Calculated properties

2H-copper aluminum oxide (space group P6₃/mmc), temperature: 300 / Boltzmann equation in the hybrid HSE06 / average lattice thermal conductivity at 300 K (HSE06) 61.4 W/(m·K) / lowest directional lattice thermal conductivity at 300 K from the Boltzmann transport equation with HSE06 51.57 W/(m·K) / κ_L anisotropy (max/min) at 300 K from the HSE06 phonon BTE 1.57 / mean frequency-normalised phonon linewidth at 300 K from HSE06 Boltzmann transport 0.84 % / off-diagonal share of the lattice thermal conductivity at 300 K in an HSE06 BTE calculation 0.38 % [experiment: CuAlO2 (delafossite, R-3m): thermal conductivity = 3.5 W/(m K) (298 K)]
Ca2SnO4 (space group Pbca), temperature: 300 / Boltzmann equation in the hybrid HSE06 / average lattice thermal conductivity at 300 K (HSE06) 6.18 W/(m·K) / lowest directional lattice thermal conductivity at 300 K from the Boltzmann transport equation with HSE06 5.91 W/(m·K) / κ_L anisotropy (max/min) at 300 K from the HSE06 phonon BTE 1.09 / mode-averaged phonon linewidth normalized by frequency at 300 K with the HSE06 hybrid functional 1.9 % / off-diagonal share of the lattice thermal conductivity at 300 K in an HSE06 BTE calculation 9.42 %